a-In-Zn-O (cation ratio In:Zn = 1:3), H atom (neighbours Zn at 1.63 Å (which has 3 O), Zn at 1.70 Å (3 O); nearest O at 2.42 and 2.44 Å) at interstitial H (charge 0; as H on metal; nearest metals Zn at 1.6 Å, Zn at 1.7 Å, Zn at 2.8 Å, In at 2.9 Å and Zn at 3.4 Å) / LAK on r²SCAN geometries (remark: a learned potential made the glass; the structure isn't a minimum in HSE06; this form is never the stable one in HSE06) / A_iso(¹H) 295 MHz / ¹H HFCC (smallest-magnitude principal component) 294 MHz / ¹H A-tensor principal value (middle by absolute value) 294 MHz / ¹H hyperfine coupling tensor principal component (largest in magnitude) 297 MHz
polar o-phase of HfO2 (Pca2₁), (011) film at 0% biaxial strain, single domain, axis 1 the long one and 3 along the polarization as counted from fluorite / DFT (r2SCAN) (remark: not checked against measurements) / e33 piezoelectric coefficient -1.28 C/m2 / e31 piezoelectric coefficient -1.81 C/m2 / e32 piezoelectric coefficient -1.45 C/m2 / e15 piezoelectric coefficient -0.29 C/m2 / e24 piezoelectric coefficient 0.63 C/m2
dinickel silicide (Ni2Si) in Pnma, one C atom captured by the Si monovacancy, C next to 6 Ni, including the vacancy's formation, C taken from CH4 with release of H2, removed Si referred to the pure element / r²SCAN+rVV10 on rescaled r²SCAN geometries (remark: not checked against measurements) / energy of solution ΔE_sol (ZPE not included) 4.74 eV / ZPE-corrected solution energy (ZPE from r2SCAN) 4.15 eV
amorphous SiO2 with 4.1 OH/nm², reaction Si(OH)(OtBu)3 → C12H27O4Si* + H* (by O-H scission, opening one of the surface's Si-O bonds; Si(OH)(OtBu)3 = tris(tert-butoxy)(hydroxy)silane), 1.45 nm² cell / optB88-vdW//r²SCAN+rVV10 (remark: r2SCAN+rVV10 missed its lab check on barriers; one patch of a glass that a learned potential made; the slab has a lower form) / ETS − EIS, with the adsorbed state as initial state (IS) 1.32 eV / TS energy relative to separated reactants -0.54 eV
4H-silicon carbide, arsenic–nitrogen complex (As_Si–N_i), 4H polytype, charge 0, on the Si site with 4 C at 1.89 to 1.90 Å, atom: N with 1 C at 1.42 Å and 3 Si at 1.65 to 2.02 Å, part of the defect / r²SCAN ΔSCF (remark: such values missed their lab check) / N 1s XPS chemical shift vs. N on the C site (q = +1) -2.53 eV / initial-state term of ΔEB(N 1s) (reference: N on the C site, defect charge +1) -2.73 eV / core-hole screening contribution to the N 1s binding-energy shift with respect to substitutional N_C with charge +1 0.20 eV
conversion of PtF6* + SiI3* into PtF5* + SiFI3* on the Si-terminated PtSi(011) slab (bulk cell with b < a < c) / harmonic transition-state theory on rev-vdW-DF2 (remark: this method missed its lab check on barriers; a pose with a barely broken bond is lower; no saddle, as the path falls straight to the products; further bonds break past the saddle) / log10 k_fwd (s⁻¹ per site, unit coverages) at 200 °C 13.0 / log10 k_fwd (s⁻¹ per site, unit coverages) at 300 °C 13.1 / log10 k_fwd (s⁻¹ per site, unit coverages) at 400 °C 13.1 / log₁₀(k_−1/s⁻¹), reverse step, per site with θ = 1 for each reacting adsorbate, T = 300 °C 3.6
carbon (C) in Fd-3m, substitutional molybdenum (Mo_C) / DFT (r2SCAN) (remark: the spin is unsure) / μ_Mo in the PAW sphere at defect charge state q = -1 0.82 μB
an adlayer of Cp on Mo(111), 1.55 nm² cell / rev-vdW-DF2 / work function at a coverage of 5.2 per nm² 4.05 eV / mean Bader charge per adsorbate at 5.2 per nm² -0.53 e